Computed values

Ni3Ga2GeSi3 (Pmmn), (101) surface, no spin by r2SCAN => E_vac − E_F 4.79 eV
Fe-Ni-Ga compound FeNi9Ga2 (P-3m1, no. 164) by r2SCAN => volume per atom 11.0 A^3/atom
NiRhAs (nickel rhodium arsenide) (P4/nmm, no. 129), (111)-oriented surface by RPBE => hydrogen adsorption energy calculated with the RPBE functional -0.55 eV, ΔE_CH3* (RPBE) 0.88 eV, relative adsorption energy E_ad(H) − E_ad(CH3) at the RPBE level -1.43 eV
Ta-Nb-Hg-Bi compound TaNb5HgBi (Cmcm, no. 63) by r2SCAN => density ρ 10.65 g/cm3, energy relative to competing phases 75 meV/atom, cohesive energy E_c 5.33 eV atom⁻¹, Fermi-level density of states 0.83 per eV per atom
Al4SnSb2Te (I-4) by r²SCAN+rVV10 => density ρ 4.19 g/cm3, energy relative to competing phases 46 meV/atom, cohesive energy E_c 3.50 eV atom⁻¹
Zn3SeS2 (I-4m2), anion: S by r2SCAN => reaction energy for hydrolysis to H2S 0.39 eV per H₂O
CsWS3 (cesium tungsten sulfide) (Immm, no. 71), (301)-oriented surface by r²SCAN+rVV10 => γ_surf 0.23 J/m^2
H2Lu2O6Sc2Se (R-3m, no. 166) by vdW-DF-cx => volume per atom 12.1 A^3/atom
HO5TiV (Pnma, no. 62) by r²SCAN+U+rVV10 => enthalpy of formation -2.43 eV atom⁻¹
KBa3Si5B7O24 (P3) by r2SCAN => enthalpy of formation -2.90 eV atom⁻¹
Y2WO6 (yttrium oxytungstate) (P212121, no. 19), (120)-oriented surface by the study of adsorption in HSE06+D4 (starting from r²SCAN's structures) => E_ads of OH (HSE06+D4) 0.75 eV
Rb3Li3Fe2F12 (rubidium lithium iron fluoride) (Ia-3d, no. 230) by r²SCAN+U (remark: the magnetic order is undecided) => total magnetic moment per atom 0.00 μB per atom